First-principles data

When an O atom (bonded to 1 In and 3 Zn; 3.07 Å from the defect) at an O vacancy holding one H (charge -1; as H on metal; the missing O was bonded to 1 In and 3 Zn; nearest metals Zn at 1.9 Å, Zn at 2.1 Å, Zn at 2.1 Å, In at 2.2 Å and Zn at 3.1 Å) in amorphous In-Zn oxide (In:Zn = 1:3) is calculated with HSE06 on r2SCAN geometries (remark: such values missed their lab check; a learned potential made the glass; it may ionize in a larger cell; metals trap two of the electrons, and in HSE06 such forms are almost never as stable as charge +1), the C_Q (e²qQ/h) of ¹⁷O is 4.11 MHz. We ran r²SCAN on a defect pair of a phosphorus-on-indium antisite defect and cadmium at the indium position in InP (indium phosphide) (charge -1, C1 symmetry, local vibrational mode: the highest of 10) and found that its KE(defect P)/KE(mode) is 0.53, its fractional contribution to the mode kinetic energy from one P neighbor 2.23 Å from the defect's P is 0.30, its fractional contribution to the mode kinetic energy from one P neighbor 2.26 Å from the defect's P is 0.13 and its angle between ⟨110⟩ and the displacement of the defect P atom is 11 °. When a shorted capacitor of polar (Pca21) HfO2 (001) between Ti-ended TiB2(0001) electrodes (8 cation planes thick, AlB2-type TiB2 strained to fit the film, abrupt single-domain model, polarization counted from cubic fluorite) is calculated with TASK on r2SCAN+rVV10 geometries (remark: the same calculation in r2SCAN+rVV10 missed its lab check; includes any change in the interface's bonding), the ΔΦB for electrons (P away from electrode − P toward electrode) is 0.61 eV. We ran PBE0-D3(BJ)/SMD//B3LYP-D4 on the reaction of the HF2⁻ anion with Hf(OH)3–OHf(OH)3 (model compound for HfO2) that cleaves the Hf–O linkage in water (2 additional explicit water molecules, 1 M etchant, pathway in which the metal first binds the incoming group) (remark: this method missed its lab check; includes the metal's uptake of water; the metal may hold too few waters; forms with a further bridge, which can be much lower, were left out) and found that its TS3 free energy referenced to the free reactants (Hf-F bond making, 25 °C) is -75.3 kJ/mol. We ran GGA-PBEsol on amorphous Mo36Si54C10 (a-Mo36Si54C10) (from a melt-quench simulation) (remark: some light atoms bonded to each other; a learned potential made the glass) and found that its d_min(C–C) is 1.38 Å, its d_min(C–Mo) is 1.99 Å, its d_min(C–Si) is 1.79 Å, its d_min(Mo–Mo) is 2.57 Å, its d_min(Mo–Si) is 2.30 Å and its d_min(Si–Si) is 2.33 Å. We ran RPBE-D3//r2SCAN+rVV10 on NO on Si-CH3-terminated α-cristobalite SiO2(101) (4.9 Si-CH3 per nm²) (coverage 0.61 per nm², reacted: CH3NO (with CH3 from the surface, on Si)) (remark: not checked against measurements; other products may be lower) and found that its reactive chemisorption energy, gas-phase reference (negative = exothermic) is -0.49 eV. We ran r2SCAN + T-matrix and Boltzmann transport on boron at the indium position in cubic indium oxide (In site with C2 point symmetry, q = +3, N_unpaired = 1, off-site B, no scattering by free carriers, 1×10²⁰ defects per cm³) (remark: this method missed its lab check on dopants that give free carriers; the defect's scattering is probably a little low; leaves out scattering by the defect's spin or reorientation) and found that its phonon thermal conductivity at 300 K with defect-induced force-constant changes but no mass difference is 9.40 W m⁻¹ K⁻¹. We ran HISS on interstitial titanium near the Si(001)/SiO2 interface (model 2) (1.0 Å into the Si from interface 1, bonded to 3 O + 1 Si at charge +2, bonded to 3 O + 1 Si at charge -1) (remark: one site in one model; a metastable level in HSE06) and found that its trap energy ET − EV for the 0/-1 transition, referenced to the Si valence band is 0.57 eV.